When ordered SrTe0.5S0.5 in No. 123 is calculated with MACE-MPA-0 (machine-learned potential), the E_mix (ref. SrTe and SrS, both Fm-3m) is 91.95 meV per atom.